Computed values

Compound  Space group  Case  Functional  Remark  Energy of formation [eV]
copper zinc tin sulfide (Cu₂ZnSnS₄)  I4̄  neutral H interstitial (Hᵢ), 32-atom supercell, referenced to the pure elements  SevenNet-l3i5 (machine-learned potential)  -  0.51
ordered ZrW₀.₅Mo₀.₅S₄  P3m1  neutral S vacancy defect (Vac(S)) (site 6 of 8), 36-atom supercell, referenced to the pure elements  PBE+D3(BJ)  -  2.74
boron phosphide (BP)  Imm2  neutral Li interstitial (Liᵢ), -1.2% biaxial (110) strain, 32-atom supercell, B-rich conditions  SCAN  doubtful: it includes the strain energy of another functional's geometry  2.13
ordered Ga₀.₆Al₀.₄As₀.₈Sb₀.₂  Cm  neutral Al vacancy defect (Vac(Al)) (next to 4 As), 30-atom supercell, referenced to the pure elements  r²SCAN  doubtful: it includes the strain energy of another functional's geometry  4.13
WSnS₂Se₂  P3m1  neutral Se vacancy defect (Vac(Se)) (next to 3 W), 24-atom supercell, referenced to the pure elements  GGA-PBE  doubtful: it includes the strain energy of another functional's geometry  3.49
ZnFe₂HfO₆  R3  neutral O vacancy defect (Vac(O)) (site 2 of 2), 40-atom supercell, referenced to the pure elements  r2SCAN+rVV10  doubtful: it includes the strain energy of another functional's geometry  5.15
ordered W₀.₅Mo₀.₅N  P3m1  neutral Mo vacancy defect (Vac(Mo)), +1% biaxial (0001) strain, 36-atom supercell, elemental reference states  optB88-vdW  doubtful: it includes the strain energy of another functional's geometry  -1.72
2H-MoSSe  -  neutral Se on the S site (Se(S)), 24-atom supercell, referenced to the pure elements  DFT-LDA  doubtful: it includes the strain energy of another functional's geometry  0.58
Ge2SiN4  I-42d  neutral N vacancy, 28-atom cell, from the pure elements  GGA-PBEsol  -  3.45
Ge₇C  P4̄3m  neutral Ge vacancy defect (Vac(Ge)) (next to 4 Ge), in the germanium-rich limit, using a cell of 32 atoms  SevenNet-l3i5 (machine-learned potential)  -  0.67
ordered Hf₀.₅Zr₀.₅SiO₄  I4̄m2  neutral Si vacancy defect (Vac(Si)) (site 2 of 2), 36-atom supercell, referenced to the pure elements  GGA-PBEsol  -  15.22
ordered Sn₀.₅Ge₀.₅O₂  P2/c  neutral H interstitial (Hᵢ), 24-atom supercell, referenced to the pure elements  DFT-LDA  doubtful: it includes the strain energy of another functional's geometry  0.81
TiHf2C2N  I4mm  neutral Hf vacancy (next to 5 C and 1 N), 30-atom cell, from the pure elements  GGA-PBEsol  -  7.79
LiPt  P6̄m2  neutral Pt vacancy defect (Vac(Pt)), in the platinum-rich limit, using a cell of 36 atoms  PW91  doubtful: it includes the strain energy of another functional's geometry  2.30
TiHfCN  R3m  neutral N vacancy, 28-atom cell, from the pure elements  GGA-PBEsol  -  3.01
ordered In₀.₂Ga₀.₄Al₀.₄N  R3m  neutral Cu interstitial (Cuᵢ), 30-atom supercell, referenced to the pure elements  MACE-MPA-0 (machine-learned potential)  -  3.68
orthorhombic calcium hydride  -  neutral H vacancy defect (Vac(H)) (11-fold site), in the calcium-rich limit, using a cell of 24 atoms  GGA-PBEsol  doubtful  0.34
ordered Al₀.₅Ga₀.₅N  Cm  neutral Ga vacancy defect (Vac(Ga)), -1% biaxial (112̄0) strain, 32-atom supercell, elemental reference states  PET-OMat-S (machine-learned potential)  -  7.36
RuIrO₄  P4̄2₁m  neutral O vacancy defect (Vac(O)) (next to 2 Ir and 1 Ru), 24-atom supercell, referenced to the pure elements  GGA-PBEsol  -  3.58
SnCSi6  R3m  neutral Sn vacancy, 32-atom cell, from the pure elements  GGA-PBE  -  1.44
ordered CdSe₀.₅Te₀.₅  P2  neutral Te on the Se site (Te(Se)) (site 2 of 2), 24-atom supercell, referenced to the pure elements  AM05  doubtful: it includes the strain energy of another functional's geometry  0.34
LuBa₂Cu₃O₆  P4/mmm  neutral O vacancy defect (Vac(O)) (5-fold site), 48-atom supercell, referenced to the pure elements  SevenNet-l3i5 (machine-learned potential)  -  3.94
ordered Pt₂Ge₁.₅Si₁.₅  P6̄m2  neutral Ge vacancy defect (Vac(Ge)) (7-fold site), 30-atom supercell, referenced to the pure elements  PET-OMat-S (machine-learned potential)  -  0.61
Mg₃Zn₃S₅Se  P3m1  neutral Se vacancy defect (Vac(Se)), 48-atom supercell, referenced to the pure elements  PBE+D3  doubtful: it includes the strain energy of another functional's geometry  3.53